crystal; symmetry; theory; remark; excess enthalpy over a mechanical mixture of Pm-3m Pd3Cu and Pm-3m Pt3Cu [meV atom⁻¹]
PdPt2Cu; P4/mmm; vdW-DF-cx; doubtful: it includes the strain energy of another functional's geometry; -1.752